At the HSE06 hybrid DFT level, a substitutional N impurity at the O site (N_O) in Ga1 In1 O4 Zn1 (P2/m) (Ga and Zn ordered in rows, charge 0, spin 1/2, on the O site with 2 Ga and 2 Zn at a mean 2.03 Å, about Cs symmetry, nucleus: Zn with 1 N at 1.98 Å and 3 O at 1.98 to 2.00 Å, 1.98 Å from the atom with the most spin) (remark: the isotropic part lacks core polarization) shows a ⁶⁷Zn HFC tensor eigenvalue of least magnitude of -21.2 MHz, a ⁶⁷Zn principal hyperfine coupling constant (intermediate in magnitude) of -22.6 MHz and a ⁶⁷Zn principal hyperfine coupling constant (largest in magnitude) of -26.1 MHz. At the r²SCAN+rVV10 level, the reaction O-Hf(C5H5)(NMe2)2* + O3 → O-Hf(NMe2)2(C5H5O3)* (oxidant's insertion; following O-H* + HfCp(NMe2)3 → O-Hf(C5H5)(NMe2)2* + HNMe2; the grafted Hf is bonded to one O of the surface) on silanol-terminated SiO2(101) in the α-cristobalite structure, αOH = 4.9 OH/nm² (single silanols only) (1.63 nm² surface cell) shows a zero-point energy correction to the transition-state energy relative to the separated reactants of 0.03 eV and a zero-point energy correction to the reaction energy from the separated reactants to the product of 0.11 eV. At the r²SCAN+rVV10 level, polar orthorhombic (Pca21) ZrO2 with Ti on 6.25% of the cation sites (uniform switching with polar-spacer interchange, (111) film, ε_biax = -1%, one quasirandom Zr30Ti2O64 cell) (remark: not checked against measurements) shows a ferroelectric switching barrier of 38.7 meV per formula unit, a ΔE between final and initial polarization states, E_final − E_initial, with dopants kept on their original sites of 0.0 meV per formula unit, a spontaneous polarisation along c, taken as half the switched charge of 56.2 μC/cm2 and a spontaneous polarization Ps perpendicular to the film plane of 33.1 μC/cm2. At the r2SCAN meta-GGA level, a Ga atom (bonded to 4 O; 3.96 Å from the defect) at an O vacancy (charge 0; the missing O was bonded to 2 Ga and 2 Zn; nearest metals Zn at 1.6 Å, Ga at 1.6 Å, Zn at 2.2 Å, Ga at 2.3 Å and Ga at 3.2 Å) in amorphous Ga-Zn oxide (Ga:Zn = 5:1) (remark: not checked against measurements; a learned potential made the glass; with the core hole its sign may differ) shows an initial-state ΔBE(Ga 1s) vs. the Ga mean in the defect-free film of -0.31 eV and an initial-state gallium 1s core-electron binding energy minus that of the same atom without the defect of 0.07 eV. According to ωB97M-V//ωB97X-D3(BJ), gaseous Zr(vinyl)Cl2 (name: dichloro(vinyl)zirconium) (remark: not checked against measurements) has an adiabatic electron affinity (rearranged anion) of 2.31 eV. According to rev-vdW-DF2, SiCl3N(C(CH3)(NCH(CH3)2))(CH(CH3)2) adsorbed on a NiSi2(111) slab terminated by Si atoms (remark: this method missed its lab check; a lower, chelated state may have been missed) has a binding energy to the surface (negative if bound) of -0.35 eV and an E_form relative to CH4, NH3, SiH4, HCl and H2 gases of 3.37 eV. At the optB88-vdW//rev-vdW-DF2 level, the reaction N(CH3)2* → CH3NCH2* + H* on Si-terminated tetragonal MoSi2(112) precovered with 1.6 N(CH3)2 per nm² (surface cell area 1.24 nm²) (remark: the same calculation in rev-vdW-DF2 missed its lab check on clean surfaces' barriers) shows a forward activation barrier from the adsorbed reactant of 1.20 eV, a reverse activation energy relative to the separately adsorbed products of 0.87 eV and a transition-state energy relative to that on the clean surface, both referenced to the gas phase of 0.13 eV. According to r2SCAN meta-GGA, As substituting for Ru at the unstable stacking fault for 1/3[1-100] slip on (0001) in Ru (P6_3/mmc) has a Bader charge on As at the site closest to the fault plane of -0.19 e, a distance between arsenic and its closest atom, for As on the site nearest the fault plane of 2.621 Å, an arsenic Bader net charge away from the fault (bulk-like site) of -0.16 e, a dNN(As) far from the fault of 2.661 Å and a relaxation volume Ω_rel in the bulk-like region distant from the fault of 1.2 Å3. At the r2SCAN meta-GGA level, a N self-interstitial (N_i) in β-Si3N4 (P6_3/m) (charge state -3) shows a N Bader charge (mean of 3 atoms, 4.4 Å from defect centre) of -2.21 e, a Bader atomic charge at a single N site (distance to defect centre: 5.2 Å) of -2.32 e and a Si Bader charge (mean of 3 atoms, 5.2 Å from defect centre) of 3.07 e. According to PBEsol ΔSCF on r²SCAN geometries, an O atom (bonded to 4 Hf at 2.12 to 2.29 Å; 4.1 Å into the amorphous HfO2 from the electrode's outer plane) in a stack of amorphous HfO2 between TaN(001) electrodes (remark: atoms' shifts narrowly missed their lab check; one small model of the interface; the shift's zero is unsure by a few tenths of an eV) has a core-level shift (CLS) of O 1s from its mean binding energy in amorphous HfO2 between 3 and 5.5 Å from the metal of 0.28 eV, an O 1s BE shift excluding final-state screening, referenced to the mean line of the amorphous HfO2 region 3 to 5.5 Å from the metal of 0.32 eV and a ΔBE(O 1s) from final-state screening (vs. a-HfO2 average at 3–5.5 Å from the metal) of -0.04 eV. At the scalar-relativistic LDA level, a free pair of neutral palladium atoms (most stable electronic state found, E = 0 for the dissociated atoms) (remark: not checked against measurements) shows a pair interaction energy at an interatomic distance of 1.4 Å of 33.05 eV, a pair interaction energy at an interatomic distance of 1.5 Å of 19.78 eV, a pair interaction energy at an interatomic distance of 1.6 Å of 11.36 eV, a pair interaction energy at an interatomic distance of 1.8 Å of 2.769 eV, a pair interaction energy at an interatomic distance of 2 Å of -0.538 eV and a pair interaction energy at an interatomic distance of 2.2 Å of -1.455 eV. According to r2SCAN meta-GGA, interstitial Ge (Ge_i) in Si (total spin moment of 0 μB in the 0 charge state and 1 μB in the -1 charge state) (remark: one charge would lose its carrier to a band; such values missed their lab check) has a lattice relaxation energy in charge state 0, starting from the relaxed structure of charge state -1 of 0.05 eV, a Huang–Rhys factor in charge state 0, starting from the geometry of charge state -1 of 2.7, an effective phonon energy at charge 0, 0/-1 configuration coordinate of 19 meV, a lattice relaxation energy in charge state -1, starting from the relaxed structure of charge state 0 of 0.05 eV, a Huang–Rhys factor in charge state -1, starting from the geometry of charge state 0 of 2.6 and an effective phonon energy at charge -1, 0/-1 configuration coordinate of 18 meV.